crystal, case, method, remark, result
amorphous oxide with a metal composition of In:Ga:Zn = 2:1:3, hydroxyl's O at interstitial H (charge -1; with two electrons trapped on metals), r2SCAN ΔSCF, a learned potential made the glass; most sites may ionize in a larger cell; some sites aren't minima in HSE06; most sites include a lasting rearrangement of the glass; most sites are probably less stable than at charge +1, 1σ spread of the O 1s core-level binding-energy shift over 29 sites 0.44 eV
amorphous In2O3, O atom (of those within 4 Å) whose 1s level changes most at an O vacancy holding one H (charge -1; with two electrons trapped on metals), HSE06 ΔSCF on r2SCAN geometries, not checked against measurements; a learned potential made the glass; most sites may ionize in a larger cell; some sites aren't minima in HSE06; some sites include a lasting rearrangement of the glass; most sites are probably less stable than at charge +1, 1σ spread of the O 1s core-level binding-energy shift over 9 sites 0.44 eV